We ran DFT-r2SCAN on tetragonal Sr<sub>2</sub>ZnMoO<sub>6</sub> and found that its density is 5.79 g/cm³, its energy relative to the most stable decomposition products is 3 meV per atom and its E<sub>coh</sub> is 5.37 eV per atom.